formula	symmetry	theory	result	lab value
Cr2H2F3	C2/c, no. 15	r²SCAN	magnetic moment 0.00 μB per atom	-
Na6MnN3	P6_3/mcm, no. 193	r²SCAN	calculated density 1.85 g cm⁻³; energy above the convex hull of competing phases 82 meV atom⁻¹; cohesive energy per atom 2.56 eV atom⁻¹; electronic density of states at the Fermi level N(E_F) 0.03 per eV per atom	-
MgZnO2	I4_1/amd, no. 141	GGA-PBE	calculated density 5.11 g cm⁻³; energy above the convex hull of competing phases 69 meV atom⁻¹; cohesive energy per atom 4.20 eV atom⁻¹	-
defect chalcopyrite ZnGa2Se4	-	rev-vdW-DF2	magnetic moment 0.00 μB per atom	-
TaSe2	Pnnm, no. 58	GGA-PBE	magnetic moment 0.00 μB per atom	-
ZnB2O4	I-4	GGA-PBE	calculated density 4.19 g cm⁻³; energy above the convex hull of competing phases 45 meV atom⁻¹; cohesive energy per atom 5.83 eV atom⁻¹	ZnB2O4 (phase not stated): density = 4.2 g/cm³ (single crystal)
Li2ZnSiO4	I-42m, no. 121	r²SCAN	magnetic moment 0.00 μB per atom	-
MnPtAs	F-43m, no. 216	GGA-PBE	magnetic moment 1.34 μB per atom	-
Rb2BeCo2O4	P4_2/nnm, no. 134	r²SCAN	E_form -1.58 eV atom⁻¹	-
TaVN3	Pnma, no. 62	r²SCAN	E_form -1.06 eV atom⁻¹	-
wurtzite MgTe	-	HSEsol	computed minimum direct band gap 3.28 eV; bandgap calculated with spin–orbit coupling (SOC) 3.00 eV; calculated density 3.81 g cm⁻³; energy above the convex hull of competing phases -475 meV atom⁻¹	band gap = 3.49 eV (β, wurtzite, direct), density = 3.86 g/cm³ (wurtzite, calculated (X-ray) density)
TiFe6Ga6	Immm	r²SCAN	maximum local moment m_max 2.50 μB; net magnetization 0.90 T; absolute value of the spin polarization at E_F 38 %	-